Calculated properties

DD-RSH-CAM gives a neutral Te vacancy in CaTlTeI in R3m (28-atom cell) a computed E<sub>LUMO</sub> − E<sub>HOMO</sub> of 1.722 eV.